{"formula": "AgAuSn", "sg": "I4/mmm", "case": "-3% uniaxial strain along [110]", "xc": "r²SCAN", "density of states within about 0.2 eV of the Fermi level [states/eV per atom]": 0.329}